formula, space group, system, experimental value, method, remark, result
Hg3Zn3SSe5, P3m1, +1.2% equibiaxial strain in (0001), -, MACE-MPA-0 (machine-learned potential), -, atomic volume 27.0 Å^3/atom
Sr6TaO8, Fm-3m, -, -, LAK, -, N(E) within ~0.4 eV of EF 0.268 states/eV per atom
Cu2ZnSiSe2Te2, C2, -, -, PBEsol+U, -, hole effective mass mh* harmonically averaged over directions 0.233 m₀
La4In5Te13, Pbam, -, -, r2SCAN, -, bulk modulus B0 46 GPa
In2SnN, P63/mmc, -, -, PET-MAD-S 1.6 (machine-learned potential), -, atomic volume 19.8 Å^3/atom
WNb2S6, P-6m2, under an applied pressure of 0.5 GPa, -, rev-vdW-DF2, -, N(E) within ~0.2 eV of EF 0.583 states/eV per atom
Ta2Nb4As3Bi3, Cm, -, -, r2SCAN, -, N(E) within ~0.4 eV of EF 0.407 states/eV per atom
Co2Ni3Al3, Amm2, under an applied pressure of 10 GPa, -, r2SCAN, doubtful: it relaxed to a cell whose proportions differ from the given one's by over 8%, N(E) within ~0.2 eV of EF 0.447 states/eV per atom; spin polarization P close to the Fermi level -11.50 %; maximum atom-resolved spin moment 1.641 μ_B
β-molybdenum monoboride, -, -0.8% [010] uniaxial strain, -, PBEsol, -, elastic strain energy 0.933 meV atom⁻¹; axial stress under uniaxial loading (tensile positive) -3.489 GPa
La4As2SbBi, P2/m, -1.2% uniaxial strain along [100], -, PET-OMAD-S (machine-learned potential), -, elastic strain energy 0.330 meV atom⁻¹; axial stress under uniaxial loading (tensile positive) -0.270 GPa
NiPtSi2, Pmc21, -, -, TM, -, atomic volume 13.2 Å^3/atom
LaClAt2, R3m, -, -, N12-SX, -, "calculated direct gap Eg,dir 2.978 eV; hole effective mass mh* harmonically averaged over directions 0.527 m₀"
C28H20N2O2S2, P21/c, -, -, DD-r²SCANH, -, calculated energy band gap 2.57 eV
Sc2Cu6Ge, C2/m, -1.5% [100] uniaxial strain, -, PBEsol, -, N(E) within ~0.2 eV of EF 0.519 states/eV per atom; axial stress under uniaxial loading (tensile positive) -2.564 GPa
zinc blende cadmium selenide, F-43m, +0.8% equibiaxial strain in (110), "unstrained CdSe (zincblende, F-43m): band gap 1.67 eV", HSE06, -, calculated energy band gap 1.43 eV
CoAuCuSn3, P-3m1, -, -, r2SCAN, -, atomic volume 19.1 Å^3/atom